First-principles data

Within r2SCAN+rVV10, wurtzite AlN with La on 8.33% of the cation sites (stress-free, one quasi-random Al44La4N48 cell) is found to have a density of 3.761 g/cm³, an effective polar phonon frequency (perpendicular to c) of 590 cm-1 and an effective polar phonon frequency (along c) of 532 cm-1.

Within PBE0-D3(BJ) on r2SCAN+rVV10 geometries, the reaction Si-O + HBr → Si-Br + H-O of one molecule with one Si-O bond in amorphous-phase SiO2 (at one 1.62 Å bond picked as typical, with the attacked Si bonded to 4 O, and the leaving O to 2 Si at an angle of 128° to the bond) (remark: barely checked against measurements; a learned potential made the glass; probably about 0.2 eV too low, to judge by coupled cluster on molecules) is found to have a transition-state energy (relative to the free gas and the empty glass) of 1.60 eV and an activation barrier (from the molecule's lowest state beside the bond) of 0.94 eV.

the gas-phase insertion WH2Cp2 + SiH2 → WH(SiH3)Cp2 was studied in ωB97M-V//ωB97X-D3(BJ) (remark: this method missed its lab check on transition metals' reaction enthalpies), where its reaction enthalpy at 298 K equals -256.4 kJ/mol, its Gibbs energy of reaction at 100 °C and 1 bar equals -197.3 kJ/mol, its Gibbs energy of reaction at 200 °C and 1 bar equals -181.1 kJ/mol, its Gibbs energy of reaction at 300 °C and 1 bar equals -164.9 kJ/mol and its Gibbs energy of reaction at 400 °C and 1 bar equals -148.9 kJ/mol.

[YF2(H2O)6]⁺(aq) + F⁻(aq) ⇌ [YF3(H2O)4](aq) + 2 H2O was studied in ωB97M-V/SMD//B3LYP-D4 with 12 explicit outer waters plus a DLPNO-CCSD(T) correction found without them (remark: the same calculation in ωB97M-V/SMD missed its lab check; the method's mean absolute error on like measurements is 2.3 log units), where its log10 of the binding constant at 25 °C equals 3.3.

The reaction O-[C3H9Si]* + HfCl4 → O-HfCl3* + [C3H9Si]Cl at a full inhibitor layer of (dimethylamino)trimethylsilane (bound by SiMe3(NMe2) + H* → SiC3H9* + C2H7N; 3.4 per nm²) on amorphous InGaZnO4 with 6.9 OH per 100 Å² of surface (1.16 nm² cell, gas at 10 Pa) was studied in transition-state theory on ωB97M-V//r2SCAN+rVV10 (remark: not checked against measurements; one patch of a glass that a learned potential made; the slab has a lower form; with estimated vibrations), where its log10 of the rate constant of the reaction from the adsorbed state in s⁻¹ (250 °C) equals -5.7.

An O atom (bonded to 1 In, 2 Ga and 1 Zn; 3.48 Å from the defect) at interstitial H (charge -1; as H on metal; nearest metals In at 1.8 Å, Ga at 1.9 Å, Zn at 3.3 Å, In at 3.4 Å and In at 3.4 Å) in amorphous In-Ga-Zn oxide (In:Ga:Zn = 2:2:1) was studied in HSE06 on r2SCAN geometries (remark: such values missed their lab check; a learned potential made the glass; usually not the lowest form at this charge; includes a lasting rearrangement of the glass), where its quadrupole coupling C_Q of ¹⁷O equals -3.11 MHz.

Rh (space group Fm-3m) (in hydrostatic tension) was studied in DFT (r2SCAN) (remark: run without spin, though a magnetic state lies lower at the highest stress; past the first instability in r2SCAN), where its shortest Rh-Rh distance (among the unstrained crystal's neighbours, at the highest stress) equals 3.01 Å and its longest Rh-Rh distance (among the unstrained crystal's neighbours, at the highest stress) equals 3.01 Å.

Within r2SCAN-D4//PBE0-D3(BJ), the gas-phase reaction Pt(iPr-fmd)2 → Pt(iPr-fmd) + iPr-fmd (iPr-fmd: N,N'-diisopropylformamidinato) (remark: not checked against measurements) is found to have a bond dissociation enthalpy at 298 K of 435.7 kJ/mol.

An ordered alloy with Zn substituting for 1 of 16 Si atoms in Si (space group #227) (neutral Si15Zn cell of symmetry F-43m, in shear on (111) along [11-2], other stresses relaxed) was studied in DFT (r2SCAN), where its distance between the Si-Zn neighbours that the load stretches most (at 38.5% shear strain) equals 2.507 Å.

A Cu_i center in C-type Dy2O3 was studied in hybrid DFT (HSE06) (remark: a lower state may be missing; the carriers may be the host's own; a further charge may be stable; this method missed its lab check), where its lowest stable charge equals -1 e.

the aqueous cleavage of the Si-H bond of Si-H at a corner of a ten-atom cage cut from silicon and capped with H, as on a (111) face (a cluster model of silicon) by F⁻ (3 further explicit waters, etchant at 1 mol/L, associative path) was studied in ωB97M-V/C-PCM//B3LYP-D4 (remark: this method missed its lab check), where its Gibbs energy of the reactant complex relative to the separated reactants (25 °C) equals 40.6 kJ/mol, its Gibbs energy of the first transition state relative to the separated reactants (Si-F forms, 25 °C) equals 54.1 kJ/mol, its Gibbs energy of the first intermediate relative to the separated reactants (adduct, 25 °C) equals 50.2 kJ/mol, its Gibbs energy of the second transition state relative to the separated reactants (Si-H breaks, 25 °C) equals 141.2 kJ/mol, its Gibbs energy of the second intermediate relative to the separated reactants (with the bond broken and a new group on the center, 25 °C) equals 131.0 kJ/mol and its Gibbs energy of the third transition state relative to the separated reactants (2 H transfers, 25 °C) equals 137.2 kJ/mol.

Within r2SCAN-D4//PBE0-D3(BJ), the gas-phase reaction PH2(tBu) → PH + isobutane (remark: not checked against measurements) is found to have a reaction enthalpy at 298 K of 187.4 kJ/mol.

Within r2SCAN+rVV10, Cl2 adsorbed on fluorinated wurtzite ZnO(10-10), with 11.9 F per nm² (coverage 0.75 per nm², intact) (remark: not checked against measurements; the surface is metastable, as it has a lower form) is found to have an adsorption energy (negative if bound) of -0.45 eV.

The open step along [11-2] on the (111) surface of Ir (space group Fm-3m) (unreconstructed, one layer high, from the vicinal (243) surface with terraces 8.1 Å wide) was studied in DFT-PBEsol (remark: the same calculation in r2SCAN+rVV10 missed its lab check), where its step formation energy per period equals 1409 meV and its step formation energy per length equals 300.0 meV/Å.

Within PBEsol on HSE06 geometries, an O_i center in monoclinic HfO2 (space group #14) (charge +1, spin 1/2, about C1 symmetry, nucleus: O with 1 O at 1.38 Å and 3 Hf at 2.17 to 2.77 Å, part of the defect and with the most spin) (remark: the sign means little, as η is near 1) is found to have a quadrupole coupling eQVzz/h of ¹⁷O of 12.6 MHz.

Within transition-state theory on optB88-vdW//r2SCAN+rVV10, the reaction MoCl5 → MoCl4* + Cl* at a full inhibitor layer of trimethoxy(phenyl)silane (bound by SiPh(OMe)3 → SiC9H13O3* + ½ H2; 1.3 per nm²), less one molecule per cell, on W (110), bare (1.48 nm² cell, gas at 10 Pa) (remark: not checked against measurements; an unconfirmed saddle; with estimated vibrations) is found to have a Arrhenius activation energy of the reaction from the adsorbed state (400 °C) of 0.18 eV, a log10 of the rate constant of the reaction from the adsorbed state in s⁻¹ (400 °C) of 11.9 and a log10 of the forward rate per site in s⁻¹, ignoring the reverse reaction (400 °C) of 4.1.

Within B2GP-PLYP-D3(BJ)//ωB97X-D3(BJ), gaseous VI3⁺ (doublet, cation of: vanadium triiodide) (remark: spin-contaminated) is found to have an electronic energy of the quartet relative to the doublet of 1.34 eV.

Within r2SCAN+rVV10, CH3F(ads) on clean Cu(111) (coverage 1.14 per nm², intact) is found to have a shortest bond from adsorbate F to surface Cu of 2.46 Å, a largest change in C-F bond length on adsorption of 0.018 Å and a largest change in C-H bond length on adsorption of -0.002 Å.

The (H_i + V_Ga) complex in zinc-blende GaP (space group #216) (charge 0, C3v symmetry, atom: the defect's H, with 1 P as neighbours) was studied in DFT (r2SCAN) (remark: a nearby empty level may soften the modes too much), where its on-site force constant (stiffest axis, with all other atoms held) equals 20.5 eV/Å², its on-site force constant (middle axis, with all other atoms held) equals 1.37 eV/Å² and its on-site force constant (softest axis, with all other atoms held) equals 1.36 eV/Å².

Within B3LYP-D4/C-PCM with no outer waters, [Si(C2H4NO2)(OH)3] in water (trigonal bipyramidal, singlet, ligand bound by 1 O on N and 1 carbonyl O, protonated at amide N; ligand, in any protonation state: acetohydroxamate) is found to have a bond length from Si to the ligand's O on N of 1.742 Å, a bond length from Si to the ligand's carbonyl O of 1.960 Å, a shortest bond length from Si to hydroxide of 1.659 Å and a longest bond length from Si to hydroxide of 1.688 Å.

An O atom (bonded to 1 In and 3 Zn at 1.94 to 2.12 Å) (the 3rd highest in coupling of 3 such) in amorphous In-Zn oxide (In:Zn = 1:2) (defect-free, quenched sample 1) was studied in HSE06 on r2SCAN geometries (remark: such values missed their lab check; a learned potential made the glass), where its quadrupole coupling C_Q of ¹⁷O equals -2.25 MHz.

Zr2CuGe4 (space group #63) (r2SCAN structure, axes c < a < b) was studied in DFT (r2SCAN), where its mean Fermi velocity equals 5.90 ×10⁵ m/s.

the decomposition of surface-bound H2O to surface-bound OH and H on Ru(10-15) with 13.3 coadsorbed O atoms per nm² (1.35 nm² cell) was studied in r2SCAN+rVV10//rev-vdW-DF2 (remark: not checked against measurements; the layer rearranges into a higher form than its reference, and a lower one may exist; the search may have missed a lower arrangement of the layer), where its reaction energy (each species adsorbed separately) equals 1.16 eV.

An ordered monolayer of the carboxylic acid C7H6O2 (R-COOH → RCOO* + H*, R = phenyl, H* on a surface anion) on bare (001)-oriented monoclinic WO3 surface (3.69 molecules per nm², 2 per cell) was studied in rev-vdW-DF2 (remark: not checked against measurements; protons moved, so the layer isn't quite the equation's product), where its reaction energy per molecule (from the uncoated surface and the gas, negative if favourable) equals -1.52 eV and its reaction energy per area (from the uncoated surface and the gas, negative if favourable) equals -5.6 eV/nm².

1,2,4-triazole adsorbed on amorphous Si3N4 with 4.3 NH2 and 4.3 NH per nm² (coverage 0.86 per nm², intact) was studied in r2SCAN+rVV10 (remark: one small patch, and a learned potential made the glass; the surface is metastable, as it has a lower form), where its deformation energy of the surface equals 0.16 eV, its deformation energy of the adsorbate equals 0.04 eV, its interaction energy of the deformed adsorbate and surface equals -1.29 eV and its nonlocal dispersion term of the adsorption energy equals -0.29 eV.

an O vacancy holding two H in amorphous In-Ga oxide (In:Ga = 1:5) (Fermi level at the conduction band minimum, against ½O2 and ½H2) was studied in HISS (remark: a learned potential made the glass; not checked against measurements), where its standard deviation over sites of the formation energy (charge +2) equals 0.55 eV and its standard deviation over sites of the formation energy (charge 0) equals 0.24 eV.

a 180° wall with an (010) wall plane in the polar o-phase (Pca2_1) of Zr0.986Si0.014O2 (with the tetragonal pattern kept and the polar layers in register, one random arrangement of 216 sites) was studied in r2SCAN+rVV10, where its lattice constant a (of a single domain) equals 5.268 Å, its lattice constant b (of a single domain) equals 5.051 Å and its lattice constant c (of a single domain) equals 5.082 Å.

Within DFT (r2SCAN), the B-decorated C54 TiSi2(001)/C54 TiSi2(001) interface (6.8 B atoms nm⁻²) (listed from the bottom up, close-packed rows parallel, with a the shortest axis and c the longest) (remark: an idealized interface; a lower structure may exist) is found to have a mean Bader charge of the interlayer's B atoms of -2.42 e, a shortest B-Si distance of 1.99 Å and a shortest B-Ti distance of 2.52 Å.

Within B3LYP-D4/C-PCM, the intermediate in the aqueous cleavage of the Si-O bond of Si(OH)2-O in the ring Si(OH)2O(Si(OH)2O)3 (a cluster model of SiO2) by H3PO4 (3 further explicit waters, etchant at 1 mol/L, associative path; at this point: adduct) is found to have a Si-O distance (bond to the leaving group) of 1.662 Å.

an M-phase (P21/c) ZrO2 (001) film with 6 layers of metal ions and vacuum on both sides (bare) was studied in r2SCAN+rVV10 (remark: not checked against measurements; the k-mesh can miss a band edge), where its electron affinity (from the bulk band edge, mean of both faces) equals 3.47 eV.

KB6 (space group #221) (r2SCAN structure) was studied in HSE06 + Boltzmann transport with a constant mean free path (remark: the same calculation in r2SCAN missed its lab check), where its ordinary weak-field Hall coefficient at 295 K (negative if electron-like) equals 3.41 ×10⁻¹⁰ m³/C.

wurtzite AlN with Mg on 16.7% of the cation sites and Ge on 16.7% of the cation sites (stress-free, one quasi-random Al32Mg8Ge8N48 cell) was studied in hybrid DFT (HSE06) (remark: the same calculation in r2SCAN+rVV10 missed its lab check), where its optical permittivity perpendicular to c equals 4.32 and its optical permittivity along c equals 4.48.